Simulation summary

Within DFT-r2SCAN, Ta3Ni4 (space group I4/mmm) (+1% uniaxial strain along [100]) is found to have a c of 19.37 Å, a calculated density of 13.43 g cm⁻³, a mean nearest-neighbor separation of 2.580 Å, a minimum first-shell distance around Ta of 2.579 Å, a maximum distance from Ta to its first-shell neighbors of 3.176 Å and an average transverse strain of -0.381 %.